First-principles data

| Crystal | System | Theory | Remark | Decadic logarithm of the Eyring–Polanyi rate per bond in s⁻¹ at 80 °C with the pre-formed etchant complex at 1 mol dm⁻³ |
|---|---|---|---|---|
| H₃O⁺-assisted cleavage of the Si–N bond by HF in water for the Si(NH₂)₃-NHCH₃ cluster model of SiCN | 1 M pre-complexed etchant, +3 explicit H2O, associative route | ωB97M-V/C-PCM//B3LYP-D4 | this method missed its lab check; the change with temperature is unreliable; probably overstates the barrier, as another protonated group would leave first; ωB97M-V's Si-N barriers are far below those from measured etch rates | 7.3 |